Sc4IrIn3 in P4/mmm; DFT-r2SCAN; density ρ: 7.10 g/cm3; formation energy ΔE_cp relative to the most competing phases: 5 meV per atom; density of states at the Fermi level: 0.49 per eV per atom